First-principles data

Task: estimate the r2SCAN+U result for Fe4O5F3 (space group P-1).
Answer: electron density of states mass 1.5 m_e, effective density of conduction states at 300 K 4.5e+19 per cm³, distance to the next conduction band of its spin 0.57 eV, distance to the conduction bottom of the other spin 1.26 eV, hole mass 2.2 m_e and hole density of states mass 3.0 m_e

Q: What does r2SCAN+rVV10 give for CHN5O2 (space group P2_1, #4)?
A: The electron density of states mass is 5.3 m_e, the effective density of conduction states at 300 K is 3e+20 per cm³, the distance to the next conduction band is 0.02 eV, the hole mass is 41 m_e, the hole density of states mass is 28 m_e and the effective density of valence states at 300 K is 3.6e+21 per cm³.

Task: estimate the r²SCAN result for BaF2 (barium fluoride) (space group P-62m, #189).
Answer: electron density of states mass 0.67 m_e, effective density of conduction states at 300 K 1.4e+19 per cm³, distance to the next conduction band 1.19 eV, hole mass 5.6 m_e, hole density of states mass 19 m_e and effective density of valence states at 300 K 2.1e+21 per cm³

Q: What does r2SCAN+rVV10 give for CeRb3Se8Tb3 (space group R-3m, #166)?
A: The electron density of states mass is 29 m_e, the effective density of conduction states at 300 K is 3.9e+21 per cm³, the distance to the next conduction band is 0.17 eV, the hole mass is 1.1 m_e, the hole density of states mass is 2.3 m_e and the effective density of valence states at 300 K is 8.5e+19 per cm³.

Task: estimate the r2SCAN+rVV10 result for Cu2Na2NpTe4 (space group P-1, #2).
Answer: electron density of states mass 6.4 m_e, effective density of conduction states at 300 K 4.1e+20 per cm³, distance to the next conduction band of its spin 0.04 eV, hole mass 1.9 m_e, hole density of states mass 3.4 m_e and effective density of valence states at 300 K 1.6e+20 per cm³

Q: What does r2SCAN+rVV10 give for C15H11F2NO (space group P-1, #2)?
A: The electron density of states mass is 5.2 m_e, the effective density of conduction states at 300 K is 3e+20 per cm³, the distance to the next conduction band is 0.16 eV, the hole mass is 13 m_e, the hole density of states mass is 10 m_e and the effective density of valence states at 300 K is 8.5e+20 per cm³.

Q: What does r²SCAN give for K3O4Pa (space group Cmmm, #65)?
A: The electron density of states mass is 9.2 m_e, the effective density of conduction states at 300 K is 7e+20 per cm³, the distance to the next conduction band is 0.28 eV, the hole mass is 5.0 m_e, the hole density of states mass is 5.3 m_e and the effective density of valence states at 300 K is 3.1e+20 per cm³.

Q: What does r²SCAN give for SrCu2F8 (space group I422)?
A: The electron density of states mass is 10 m_e, the effective density of conduction states at 300 K is 8.2e+20 per cm³, the distance to the next conduction band is 0.04 eV, the hole mass is 8.8 m_e, the hole density of states mass is 10 m_e and the effective density of valence states at 300 K is 8e+20 per cm³.